{"compound": "HfNb2N3", "space_group": "#187", "method": "DFT (PBEsol)", "formation energy from the elements [eV per atom]": -1.47}
{"compound": "SrGeBr", "space_group": "R-3m", "method": "PET-MAD-S 1.6 (machine-learned potential)", "volume [Å^3/atom]": 30.9}
{"compound": "ScGe2TaO6", "space_group": "Amm2", "method": "DFT (PBEsol)", "remark": "without LO-TO splitting", "highest Γ-point phonon frequency [1/cm]": 751}
{"compound": "TaCu3", "space_group": "#123", "method": "DFT (PBEsol)", "formation energy from the elements [eV per atom]": 0.09}
{"compound": "CoNiAl2", "space_group": "Cm", "method": "TPSS", "remark": "doubtful: it includes the strain energy of another functional's geometry", "formation energy from the elements [eV per atom]": -0.50}
{"compound": "ordered Sn0.5Ge0.5Pb3", "space_group": "#156", "method": "PET-MAD-S 1.6 (machine-learned potential)", "volume [Å^3/atom]": 38.3}
{"compound": "NbWTe4", "space_group": "#8", "method": "r2SCAN+rVV10", "volume [Å^3/atom]": 26.1}
{"compound": "MgAc2O4", "space_group": "#139", "method": "N12", "remark": "without LO-TO splitting", "highest Γ-point phonon frequency [1/cm]": 655}
{"compound": "Rb2TlInO4", "space_group": "#10", "system": "(010) biaxial strain, ε∥ = +2%, ε⊥ = 0", "method": "r2SCAN meta-GGA", "ΔE vs. the undeformed cell [meV atom⁻¹]": 7.813, "mean biaxial stress (tension positive) [GPa]": 3.663}
{"compound": "ZnSnO3", "space_group": "#38", "system": "with the lattice vectors of ZnGeO3", "method": "MACE-MPA-0 (machine-learned potential)", "softest optical mode frequency at q = 0 (negative if unstable) [1/cm]": -150.7}
{"compound": "In2AgZn", "space_group": "#99", "method": "PET-MAD-S 1.6 (machine-learned potential)", "remark": "without LO-TO splitting", "highest Γ-point phonon frequency [1/cm]": 138}
{"compound": "Mn2B", "space_group": "#140", "system": "biaxially strained by +1% in the (100) plane", "method": "MACE-MPA-0 (machine-learned potential)", "ΔE vs. the undeformed cell [meV atom⁻¹]": 2.649, "mean biaxial stress (tension positive) [GPa]": 4.700}